Calculated properties

With PySCF (B3LYP, small basis), we obtain for HF with TFA additive at 250 °C, 10000 Pa (remark: the pressure is the additive's, beside 1,000 Pa of HF) a helper's saddle-point energy on nitride of -0.44 eV, a relative contribution of the additive-assisted pathway to the total nitride etch rate of 0.87, a transition state energy on oxide with the additive of 0.11 eV, a log10 of the nitride etch rate in nm/min of -1.32 and a log₁₀ of the selectivity S for nitride of 2.67.